Simulation summary

| formula | symmetry | system | theory | result |
|---|---|---|---|---|
| InAl2P2As | P3m1 | +3.38% [1-100]/[11-20] shear strain | SevenNet-l3i5 (machine-learned potential) | elastic strain energy 2.981 meV per atom; tangential stress 1.213 GPa |
| ferroelectric LiTaO3 | R3c | +1% uniaxial strain parallel to [11-20] | LDA | elastic strain energy 0.664 meV per atom; axial stress under uniaxial loading (tensile positive) 2.116 GPa |
| indium antimonide InSb | - | biaxially strained by +3% in the (001) plane | PET-OMat-S (machine-learned potential) | elastic strain energy 8.226 meV per atom; average of the two in-plane principal stresses (tension taken as positive) 1.323 GPa |
| Mn-Fe-Co-Ni compound MnFe2Co2Ni7 | Pmmm | -3% biaxial strain parallel to (001), zero out-of-plane strain | MEAM (force field) | elastic strain energy 28.98 meV per atom; average of the two in-plane principal stresses (tension taken as positive) -14.81 GPa |
| Bi2FeAlO6 | R3 | +1.5% biaxial strain in the (0001) plane, other dimensions held | MACE-MPA-0 (machine-learned potential) | elastic strain energy 5.458 meV per atom; average of the two in-plane principal stresses (tension taken as positive) 4.564 GPa |
| wurtzite SiGe | - | biaxially strained by +1.6% in the (10-10) plane | PET-OMat-S (machine-learned potential) | elastic strain energy 5.526 meV per atom; average of the two in-plane principal stresses (tension taken as positive) 2.504 GPa |
| Nb | - | +2% biaxial strain parallel to (001), zero out-of-plane strain | GFN1-xTB (tight binding) | elastic strain energy 11.19 meV per atom; average of the two in-plane principal stresses (tension taken as positive) 3.848 GPa |
| iron carbide Fe3C | Pnma | biaxially strained by +1.5% in the (100) plane | MACE-MPA-0 (machine-learned potential) | elastic strain energy 4.912 meV per atom; average of the two in-plane principal stresses (tension taken as positive) 5.564 GPa |